HSE06 on r²SCAN geometries gives an O atom (bonded to 2 Ga and 1 Zn; to 3 Ga and 1 Zn without the defect; 3.81 Å from the defect) at an O vacancy holding two H (charge +2; as one H on metal and a hydroxyl; the missing O was bonded to 1 Ga and 3 Zn; nearest metals Zn at 1.8 Å, Zn at 1.9 Å, Zn at 2.1 Å, Ga at 2.4 Å and In at 3.4 Å) in a-InGaZnO (In:Ga:Zn = 1:2:1) (remark: such values missed their lab check; a learned potential made the glass) a quadrupole coupling C_Q of ¹⁷O of -3.57 MHz. RPBE//rev-vdW-DF2 predicts that AlI adsorbed on Al/Ni-terminated NiAl(110) precovered with 7.5 Cl per nm² (0.94 nm² cell) (remark: the same calculation in rev-vdW-DF2 missed its lab check on clean surfaces) has an adsorption energy (negative if bound) of -2.44 eV and a change in adsorption energy from the clean surface (positive if weaker) of -0.39 eV. optB88-vdW//rev-vdW-DF2 predicts that the reaction Co(PF3)* → Co* + PF3* on Al/Co-terminated CoAl(110) (remark: the same calculation in rev-vdW-DF2 missed its lab check; the saddle has no imaginary mode on a rigid slab; an earlier saddle may be higher; the saddle is mainly another motion than the bond's breaking; the top lies below the separated reactants or products) has an activation barrier from the adsorbed reactant of -0.04 eV. r²SCAN+rVV10 gives wurtzite BeO with Mg on 50% of the cation sites (stress-free, one quasi-random Be24Mg24O48 cell) a mean Born effective charge of Be (perpendicular to c) of 1.81 e, a mean Born effective charge of Be (along c) of 1.84 e, a mean Born effective charge of Mg (perpendicular to c) of 1.86 e, a mean Born effective charge of Mg (along c) of 2.02 e, a mean Born effective charge of O (perpendicular to c) of -1.83 e and a mean Born effective charge of O (along c) of -1.93 e. ωB97M-V//ωB97X-D3(BJ) predicts that gaseous SnH2(PMe3) (name: dihydrido(trimethylphosphine)tin) has a change in the cation's energy on relaxing from the neutral's geometry of -0.62 eV. ωB97M-V//ωB97X-D3(BJ) gives gaseous Mo(O2CH) (name: (formato)molybdenum) a Mo 5s share of the orbital emptied by vertical ionization of 43 %, a Mo 4d share of the orbital emptied by vertical ionization of 40 %, a O 2p share of the orbital emptied by vertical ionization of 10 %, a share of the orbital emptied by vertical ionization that lies outside the free atoms' occupied shells of 6 % and a root-mean-square radius of the orbital emptied by vertical ionization of 1.7 Å. LAK on r²SCAN geometries gives an In atom (neighbours O at 2.06, 2.13, 2.18, 2.21, 2.22 and 2.33 Å; nearest metal Ga at 3.02 Å; 3.66 Å from the defect) at an O vacancy holding one H (charge 0; as H on metal; the missing O was bonded to 3 In and 1 Ga; nearest metals Ga at 1.9 Å, In at 2.6 Å, In at 2.6 Å, In at 3.2 Å and Ga at 3.2 Å) in a-InGaZnO4 at a low density of 5.53 g/cm³ (remark: not checked against measurements; a learned potential made the glass; the isotropic part lacks core polarization; this form is never the stable one in HSE06) an isotropic ¹¹⁵In hyperfine coupling of 25.2 MHz, a principal ¹¹⁵In hyperfine value (smallest in size) of 22.6 MHz, a principal ¹¹⁵In hyperfine value (middle in size) of 23.1 MHz and a principal ¹¹⁵In hyperfine value (largest in size) of 29.9 MHz. LAK on r²SCAN geometries gives an O atom (bonded to 2 In and 1 Ga; 2.03 Å from the defect) at interstitial H (charge +1; as a hydroxyl; nearest metals In at 2.6 Å, In at 2.7 Å, In at 2.8 Å, Ga at 2.9 Å and In at 3.5 Å) in a-InGaO (In:Ga = 3:1) (remark: such values missed their lab check; a learned potential made the glass) a quadrupole coupling C_Q of ¹⁷O of 3.17 MHz. ωB97X-D3(BJ) predicts that gaseous Nb(NtBu)Br3 (name: tribromo(tert-butylimido)niobium) has a zero-point energy of 3.549 eV. RPBE at r²SCAN's lattice gives Al on Si's site next to interstitial H in HfSiO4 [I41/amd] (charge 0, C1 symmetry, local vibrational mode: the 3rd highest of 4, a bend or wag of H across its bond to O, in a phonon gap) (remark: its lab check passed, but had no case like this) a harmonic wavenumber of 786 cm-1. PBE0-D3(BJ)/SMD//B3LYP-D4 with no outer waters predicts that the aqueous conversion of [Ru(C2H5O7P2)(OH)(H2O)3]⁻ (octahedral, doublet, ligand bound by 2 phosphoryl O, protonated at alcohol O and phosphoryl O) to [Ru(C2H6O7P2)(OH)2(H2O)2]⁻ (octahedral, doublet, ligand bound by 2 phosphoryl O, protonated at alcohol O and phosphoryl O ×2) (balanced by liquid water; ligand, in any protonation state: 1-hydroxyethane-1,1-diphosphonate) (remark: not checked against measurements) has a standard Gibbs energy change at 25 °C of -1.1 kJ/mol. transition-state theory on r²SCAN+rVV10 predicts that the reaction HfCl4 → HfCl3* + Cl* at a full inhibitor layer of 2,2,6,6-tetramethyl-3,5-heptanedione (enol) (bound by Hthd → C11H19O2* + ½ H2; 1.9 per nm²) on Ru(0001) (clean surface) (1.57 nm² supercell, gas pressure 10 Pa) (remark: not checked against measurements; a higher saddle may lie on the way; other bonds change too; the inhibitors move aside, over an unknown barrier; with estimated vibrations) has a log10 of the reverse rate constant in s⁻¹ (250 °C) of 4.5 and a log10 of the reaction probability per collision (250 °C) of 0.0. LAK on r²SCAN geometries predicts that an In atom (bonded to 6 O; 3.43 Å from the defect) at interstitial H (charge -1; as H on metal; nearest metals In at 2.0 Å, In at 2.0 Å, In at 2.6 Å, In at 2.8 Å and In at 3.4 Å) in amorphous form of In2O3 (remark: such values missed their lab check, which had only other elements; a learned potential made the glass; usually not the lowest form at this charge) has a quadrupole coupling C_Q of ¹¹⁵In of -189 MHz. ωB97X-D3(BJ) gives gaseous W(CO)4(OH2) (name: aquatetracarbonyltungsten) a largest C-W-O angle of 140 degrees. LAK ΔSCF on r²SCAN geometries predicts that the O atom (of those within 4 Å) whose 1s level changes most at interstitial H (charge -1) in a-InGaO (In:Ga = 1:1) (remark: not checked against measurements; a learned potential made the glass; some sites include a lasting rearrangement of the glass; most sites probably have a lower form) has a scatter (1σ) of the core-level O 1s binding-energy shift (over 16 sites) of 0.40 eV. ωB97M-V//ωB97X-D3(BJ) predicts that the gas-phase dissociation InMe2(vinyl)⁻ → InMe2⁻ + C2H3 (remark: not checked against measurements) has a dissociation energy at 0 K of 2.18 eV. binary-encounter-Bethe (BEB) theory on Hartree-Fock orbitals with an ωB97M-V threshold gives gaseous MoCl3(NH2) (name: amidotrichloromolybdenum) (remark: not checked against measurements; Hartree-Fock's electronic state may differ from DFT's) a peak total electron-impact ionization cross section of 15.5 Å² and an electron energy at the peak of the ionization cross section of 74 eV. harmonic transition-state theory on r²SCAN+rVV10//rev-vdW-DF2 gives the PtSi(011) surface reaction cyclo[CCH2CCHCHCHCHCH]* → cyclo[CCCH2CCHCHCHCH]* + H* (silicon termination, unit cell with b < a < c) (remark: the same calculation in rev-vdW-DF2 missed its lab check on barriers) a log10 of the forward rate constant in s⁻¹ (200 °C) of 1.0, a log10 of the forward rate constant in s⁻¹ (300 °C) of 3.1, a log10 of the forward rate constant in s⁻¹ (400 °C) of 4.6 and a log10 of the backward rate constant in s⁻¹ (300 °C, per site at unit coverages) of 5.6. CCSD(T)//ωB97X-D3(BJ) gives the vapor-phase ligand metathesis of Al(CH3)3 with BH3 giving AlH(CH3)2 and BH2CH3 (remark: not checked against measurements) a reaction enthalpy at 298 K of -8.9 kJ/mol. r²SCAN+rVV10 predicts that HfCl4 on Si(100)(2×1) with a single NH2 and a single H on each dimer, the NH2 groups aligned on one side of the row (undissociated, 0.85 molecules/nm²) has a net Bader charge on the adsorbate of -0.16 e and a vacuum level shift on adsorption of 1.43 eV. r2SCAN gives a Zn atom (bonded to 4 O; 3.69 Å from the defect) at interstitial H (charge -1; as H on metal; nearest metals Zn at 1.7 Å, Zn at 1.8 Å, In at 2.1 Å, Zn at 3.1 Å and Zn at 3.7 Å) in a-InZnO (In:Zn = 1:2) (remark: not checked against measurements; a learned potential made the glass; usually not the lowest form at this charge; without the cell's charged background, about 0.2 eV higher per unit of positive charge; with the core hole its sign may differ) an initial-state Zn 1s binding-energy shift (relative to its element's mean in the defect-free film) of 0.56 eV and an initial-state Zn 1s binding-energy shift (relative to the same atom without the defect) of -0.07 eV. PBEsol + defect scattering theory gives In_Si in MoSi2 [I4/mmm, No. 139] (remark: not checked against measurements; only the initial slope, as a whole at.% may add far less; may not be converged with the cell's size) a residual resistivity in the dilute limit (averaged over directions) of 11.7 μΩ cm per at.%. r²SCAN-D4//ωB97X-D3(BJ) gives the gas-phase dissociative ionization e⁻ + C(OH)2 → C(OH) + OH⁺ + 2 e⁻ (remark: not checked against measurements) a thermochemical threshold energy at 0 K of 17.51 eV. r²SCAN+rVV10 gives a (111)-oriented SrTiO3/SrHfO3 perovskite superlattice (P21/c symmetry, alternating blocks of 1 and 3 cation planes, mechanically free) (remark: not checked against measurements) an effective coordination number of Ti of 6, a largest displacement of Ti from its ideal site of 0.00 Å, a mean bond length of Hf of 2.070 Å, a shortest bond of Hf of 2.055 Å, an effective coordination number of Hf of 6 and a largest displacement of Hf from its ideal site of 0.03 Å.